At the HSE06 level, vanadium on Mo's site beside an adatom of H in free-standing monolayer 2H-MoTe2 (remark: the same atoms are lower as another defect; such sites, shapes and spins missed their lab check) shows a nearest-neighbour V–H distance in charge state 0 of 1.71 Å, a Q$_{B}$(V) at q = 0 of 1.07 e, a nearest-neighbour H–V distance in charge state 0 of 1.71 Å, a Q$_{B}$(H) at q = 0 of -0.25 e, a nearest-neighbour V–Te distance in charge state -1 of 2.63 Å and a Q$_{B}$(V) at q = -1 of 1.09 e.
According to CCSD(T)//ωB97X-D3(BJ), the gas-phase dissociative electron attachment e⁻ + SiFCl2I → SiCl2I⁻ + F (remark: not checked against measurements) has a thermochemical threshold at 0 K of 3.44 eV.
At the r²SCAN level, an added oxygen atom in amorphous Ta$_{4}$N (one simulation cell, energetically preferred site, four Ta atoms at 2.02, 2.05, 2.09 and 2.14 Å, ZPE neglected) (remark: not checked against measurements; a most stable site has a host atom moved to another place, and a lower one may have been missed; a learned potential made the glass) shows an incorporation energy per atom at the most stable site (triplet O$_{2}$ gas reference) of -4.39 eV.
At the LDA level, wz-ZnO with a cation-site Mg concentration of 50% ((0001) film, biaxial strain ε = +2%, one quasi-random cation arrangement in a Zn$_{24}$Mg$_{24}$O$_{48}$ cell) (remark: not checked against measurements) shows an open-circuit LA velocity along c, v$_{L}$^D of 6.50 km/s.
At the r2SCAN-D4/SMD//B3LYP-D4 level, the aqueous cleavage of the Si-N bond of SiF3-NHSi(OH)3 (a cluster model of silicon nitride) by OH⁻ (3 further explicit waters, etchant at 1 mol/L, associative path) (remark: this method missed its lab check) shows a ΔG of the reactant complex vs. separated reactants (25 °C) of -28.2 kJ/mol, a G(TS1) − G(separated reactants) for Si–O bond formation with H transfer at 25 °C of -10.4 kJ/mol, a Gibbs energy change from the separated reactants to the first intermediate (adduct) at 25 °C of -80.4 kJ/mol, a ΔG$_{TS2}$ relative to the free reactants (Si-O bond forming, T = 25 °C) of -24.3 kJ/mol, a free energy of intermediate 2 (an adduct) with respect to the isolated reactants at 25 °C of -26.4 kJ/mol and a G$_{rel}$ of the 3rd TS (2 H transfers, T = 25 °C, separated reactants as reference) of -28.2 kJ/mol.
According to PBEsol on HSE06 geometries, Fe$_{Si}$ in sinoite (Si$_{2}$N$_{2}$O) (charge -2, spin 2, about C1 symmetry, nucleus: Si with 1 O at 1.65 Å and 3 N at 1.65 to 1.75 Å, 3.06 Å from the atom with the most spin) has an integrated spin magnetization in the atom's Voronoi volume of 0.013 electrons.
According to DD-PBE0 on HSE06 geometries, N on O's site next to a vacancy of In in InGaZnO4 (P2/m) (Ga and Zn ordered in rows, charge 0, spin 1, on the In site with 6 O at a mean 2.19 Å and the O site with 1 Ga and 3 In at a mean 2.15 Å, about C1 symmetry, nucleus: O with 2 Ga at 1.87 to 2.19 Å and 2 Zn at 1.95 to 1.97 Å, 3.06 Å from the atom with the most spin) (remark: the sign means little, as η is near 1) has an oxygen-17 quadrupole coupling constant (QCC) of 2.61 MHz.
According to HSE06 + Boltzmann transport with a constant relaxation time, ZrOs2 (P63/mmc) (r2SCAN structure) (remark: the same calculation in r2SCAN missed its lab check on Hall coefficients for a constant mean free path) has an ordinary low-field Hall coefficient R$_{H}$ for B ∥ a at 295 K (negative for electrons) of 3.81 ×10⁻¹⁰ m³/C, a normal Hall coefficient at 295 K in a weak magnetic field parallel to c (negative for n-type conduction) of -6.98 ×10⁻¹⁰ m³/C and a directional mean of the ordinary Hall coefficient for ω$_{cτ}$ ≪ 1 at 295 K (R$_{H}$ < 0 for electrons) of 0.216 ×10⁻¹⁰ m³/C.
At the r²SCAN level, Ta (Im$\bar{3}$m) ([110] compression with full transverse and shear relaxation) shows a length of the most stretched Ta–Ta bond at 0% compressive strain of 3.303 Å, a length of the most stretched Ta–Ta bond at 0.8% compressive strain of 3.316 Å, a length of the most stretched Ta–Ta bond at 2% compressive strain of 3.336 Å, a length of the most stretched Ta–Ta bond at 4% compressive strain of 3.371 Å, a length of the most stretched Ta–Ta bond at 6% compressive strain of 3.407 Å and a length of the most stretched Ta–Ta bond at 8% compressive strain of 3.452 Å.
At the r²SCAN level, an H atom (neighbours In at 1.85 Å (which has 4 O), In at 1.87 Å (4 O); nearest O at 2.94 and 2.96 Å) at an O vacancy holding two H (charge 0; as two H on metals; the missing O was bonded to 3 In; nearest metals In at 2.0 Å, In at 2.2 Å, In at 2.5 Å, Zn at 2.6 Å and In at 3.6 Å) in a-InGaZnO (In:Ga:Zn = 3:1:1) (remark: such values missed their lab check, which had only other elements; a learned potential made the glass) shows a ²H quadrupolar coupling constant (C_Q) of 0.061 MHz and an electric-field-gradient (EFG) asymmetry η of 0.31.
At the rev-vdW-DF2//r2SCAN+rVV10 level, the removal of one surface atom as SiH3(g) on H/Si(111), coverage 11.7 H nm⁻², adsorbed on the clean 2×2 adatom/rest-atom reconstruction (periodic surface cell, 1.53 nm² in area) (remark: not checked against measurements; a rebuilt layer, which a real surface needn't reach; an upper bound) shows an E$_{rem}$, lowest value among the sites found, any ligands sourced from the surface of 3.07 eV.
According to r²SCAN, a Zn atom (bonded to 4 O at 1.93 to 2.04 Å) in amorphous Ga-Zn-O with Ga:Zn = 1:1 (defect-free quenched configuration #2) (remark: such values missed their lab check; a learned potential made the glass) has an electric quadrupole interaction constant C_Q(⁶⁷Zn) of 13.2 MHz and an electric-field-gradient (EFG) asymmetry η of 0.40.